DFT results

At the harmonic transition-state theory on optB88-vdW//rev-vdW-DF2 level, the dissociation of CO2* into CO* and O* on the Si-terminated (112) surface of tetragonal MoSi2 precovered with 12.1 O atoms/nm² (1.24 nm² cell) (remark: the same calculation in rev-vdW-DF2 missed its lab check on clean surfaces' barriers; the surface itself rearranges; the layer rearranges into a higher form than its reference, and a lower one may exist; the layer has a lower arrangement that the search missed; the barrier may be too high, as the path starts above the reactants' lowest state; may include a further rebuilding of the surface) shows a log10 of the forward rate coefficient in s⁻¹ at 200 °C of 8.2, a log10 of the forward rate coefficient in s⁻¹ at 300 °C of 9.6 and a log10 of the forward rate coefficient in s⁻¹ at 400 °C of 10.5.
At the HISS + one-dimensional multiphonon theory with HSE06 coupling level, the point defect N_B in cubic BN (net spin 1 μB at charge -1 and 0 μB at charge -2, in a metastable form at charge -1) (remark: such values missed their lab check badly, and real capture can be far faster) shows an electron capture cross section by direct multiphonon emission at 300 K for the defect in charge state -1 of 2.7e-19 cm².
At the LC-ωPBE-D3(BJ)/SMD//B3LYP-D4 level, Ga–O bond cleavage in GaCl2(H2O)-OGa(OH)2(H2O) (a cluster model of Ga2O3) by OH⁻ in aqueous solution (3 further explicit waters, etchant at 1 mol/L, hydrolysis) (remark: this method missed its lab check; the metal has fewer neighbors than in many solids, so may react far more easily than its film; the metal may hold too few waters; ωB97M-V's barriers on metals are below measured ones; forms with a further bridge, which can be much lower, were left out) shows a Gibbs free energy of activation ΔG‡ at 25 °C for the greatest climb from the reactants or any previously reached minimum of 32.1 kJ mol⁻¹ and a lg(k/s⁻¹) per bond from Eyring theory at 25 °C and c(etchant) = 1 mol/L of 7.2.
At the r²SCAN ΔSCF on r²SCAN+rVV10 geometries level, an F atom (bonded to Si of the surface; one of 2 alike) of reacted WF6 (split into F4W (on N) and 2 × F (on Si)) on clean β-Si3N4(10-10) surface (coverage 0.76 per nm²) (remark: its lab check passed, but had no case like this; other products may be lower) shows a F 1s core-level binding energy (CLBE, from the surface's pre-adsorption vacuum level, aligned to one measured peak) of 692.08 eV.
At the r²SCAN ΔSCF level, a Zn atom (with a share of the trapped electrons; neighbours O at 1.91, 2.03 and 2.17 Å; nearest metal Zn at 2.55 Å; 1.9 Å from the defect) at an O vacancy holding one H (charge -1; as H on metal; the missing O was bonded to 1 In and 3 Zn; nearest metals Zn at 1.9 Å, Zn at 2.1 Å, Zn at 2.1 Å, In at 2.2 Å and Zn at 3.1 Å) in a-In-Zn-O (cation ratio In:Zn = 1:3) (remark: not checked against measurements; a learned potential made the glass; it may ionize in a larger cell; metals trap two of the electrons, and in HSE06 such forms are almost never as stable as charge +1; without the cell's charged background, about 0.2 eV higher per unit of positive charge) shows a ΔBE(Zn 2p) relative to the Zn mean in the defect-free film of -0.03 eV.
According to r²SCAN ΔSCF on r²SCAN+rVV10 geometries, an Al atom (in AlCl; bonded to Cl, and to 3 O of the surface) of the adsorbed product of the step O-H* + O-AlMeCl* → (O)2AlCl* + CH4 (earlier: AlMe2Cl monomer binds at O-H and loses Me as CH4) on amorphous InGaZnO4 surface at a coverage of 6.9 OH per nm² (coverage 0.86 per nm²) (remark: its lab check passed, but had no case like this; one small patch, and a learned potential made the glass; the surface is metastable, as it has a lower form; its calibration, in a metal, may not carry over; the product may have lower forms) has an Al 2p3/2 core-level binding energy (CLBE, from the surface's pre-adsorption vacuum level, aligned to one measured peak) of 78.40 eV.
At the rev-vdW-DF2 level, the reaction N2H4* → NH2NH* + H* on Ru(10-15) precovered with 1.8 (Cp) per nm² (1.69 nm² cell) (remark: this method missed its lab check on clean surfaces' barriers; any barrier to entering the layer is left out) shows an apparent activation energy relative to the gas-phase reactant of -1.09 eV.
At the DFT-HSE06 level, the (Sn_Si–S_Si) defect complex in diamond cubic Si (charge +1, spin 1/2, about C3v symmetry, nucleus: Si with 4 Si at 2.35 to 2.37 Å, 3.76 Å from the atom with the most spin, mean of 6 alike) (remark: probably depends on the cell's size; the isotropic part lacks core polarization) shows an isotropic HFCC of ²⁹Si of -14.6 MHz and an axial component b of the ²⁹Si hyperfine tensor (A∥ = a + 2b) of -0.85 MHz.
At the r²SCAN+rVV10 level, the band of the antisymmetric C-H stretch of CH3 bonded to C (2 modes per cell) at the reacting site after the step O-H* + SiMe3(OEt) → O-SiMe2(OEt)* + CH4 on α-cristobalite SiO2(101) with 4.9 single silanols per nm² (1.6 nm² cell) (remark: such values missed their lab check in r2SCAN+rVV10; the product may have lower forms) shows an intensity-weighted band center in the harmonic approximation of 3110 cm^-1, an anharmonic frequency (Morse estimate) of 2983 cm^-1 and an ω_harm (D in place of H) of 2303 cm^-1.
According to r²SCAN+rVV10, layered hexagonal GaN alloyed with Mg and Mo (6.25% and 2.08% of the cation sublattice, respectively), flat layers imposed (stress-free, one quasi-random Ga44Mg3MoN48 cell) has a mean net Bader charge of Ga of 1.70 e, a mean net Bader charge of Mg of 1.71 e, a mean net Bader charge of Mo of 2.28 e and a mean net Bader charge of N of -1.71 e.
According to RPBE//rev-vdW-DF2, the reaction Si2H6* + Cl* → SiH3SiH2* + HCl* on Si-terminated IrSi(011) (axes b < a < c) precovered with 8.9 Cl per nm² (1.57 nm² cell) has a ΔE‡ from the separately adsorbed reactants of 2.16 eV and a reverse barrier height, E_b,rev, from products at infinite separation on the surface of 2.66 eV.
According to HSE06 ΔSCF on r²SCAN geometries, the (V_O–Na_Sn) defect complex in alpha-SnO (P4/nmm, #129) (charge +1, atom: Sn with 3 O at 2.13 to 2.14 Å, 2.4 Å from the defect) (remark: such values missed their lab check, which had only other elements) has an E_B(Sn 3d) − E_B(Sn 3d, perfect crystal) of 0.21 eV.